First-principles data

Ra5SiI5 [C2/m, #12] | r2SCAN+rVV10 | ρλ along the worst axis 76.3 ×10⁻¹⁶ Ω m²
Pd3CuAg2 [P-3m1, #164] | r2SCAN meta-GGA | ρλ along the worst axis 15.9 ×10⁻¹⁶ Ω m²
Sc2TiNiIr2Al3 [Amm2, #38] | r2SCAN meta-GGA | ρλ along the worst axis 24.1 ×10⁻¹⁶ Ω m²
RhPd2Ga3 [P4/mmm] | r2SCAN meta-GGA | ρλ along the worst axis 12.0 ×10⁻¹⁶ Ω m²
La8AuZn2 [C2/m, #12] | r2SCAN meta-GGA | ρλ along the worst axis 34.1 ×10⁻¹⁶ Ω m²
IrPdP [P4/nmm, #129] | r2SCAN meta-GGA | ρλ along the worst axis 35.5 ×10⁻¹⁶ Ω m²
Ni7Al12 [P-1, #2] | r2SCAN meta-GGA | ρλ along the worst axis 24.4 ×10⁻¹⁶ Ω m²
Pr2Ni2Sn [Immm, #71] | r2SCAN meta-GGA | ρλ along the worst axis 21.9 ×10⁻¹⁶ Ω m²
Sr2PdPt [P4/mmm] | r2SCAN meta-GGA | ρλ along the worst axis 39.9 ×10⁻¹⁶ Ω m²
Ca3Au2Ge [Cmmm, #65] | r2SCAN meta-GGA | ρλ along the worst axis 26.9 ×10⁻¹⁶ Ω m²
Ti10Ga6C [P-31m] | r2SCAN meta-GGA | ρλ along the worst axis 36.8 ×10⁻¹⁶ Ω m²
Ti6As2O [C2/m, #12] | r2SCAN meta-GGA | ρλ along the worst axis 32.4 ×10⁻¹⁶ Ω m²
Ni2AsTe [P-6m2, #187] | r2SCAN meta-GGA | ρλ along the worst axis 9.53 ×10⁻¹⁶ Ω m²
MnCuAu [I4mm, #107] | r2SCAN meta-GGA | ρλ along the worst axis 14.0 ×10⁻¹⁶ Ω m² | spin polarisation of the current 50 %
Ag4S2F [Cmcm, #63] | r2SCAN meta-GGA | ρλ along the worst axis 510 ×10⁻¹⁶ Ω m²
MgTaPd14 [P4/mmm, #123] | r2SCAN meta-GGA | ρλ along the worst axis 14.2 ×10⁻¹⁶ Ω m²
Sr2YSe3 [P-3m1] | r2SCAN+rVV10 | ρλ along the worst axis 137 ×10⁻¹⁶ Ω m²
Y2Ir2Zn [C2/c, #15] | r2SCAN meta-GGA | ρλ along the worst axis 40.1 ×10⁻¹⁶ Ω m²
SrAg2In [Pnma, #62] | r2SCAN meta-GGA | ρλ along the worst axis 51.5 ×10⁻¹⁶ Ω m²
BaAg2Sn2 [C2/m, #12] | r2SCAN meta-GGA | ρλ along the worst axis 19.1 ×10⁻¹⁶ Ω m²
Ca3Au4Sn2 [C2/m, #12] | r2SCAN meta-GGA | ρλ along the worst axis 35.7 ×10⁻¹⁶ Ω m²
Sr3Pt2Zn3 [Cmcm] | r2SCAN meta-GGA | ρλ along the worst axis 32.7 ×10⁻¹⁶ Ω m²
Y6Ag2C [P21/c, #14] | r2SCAN meta-GGA | ρλ along the worst axis 36.4 ×10⁻¹⁶ Ω m²
Cu8Ga3 [C2/m, #12] | r2SCAN meta-GGA | ρλ along the worst axis 9.52 ×10⁻¹⁶ Ω m²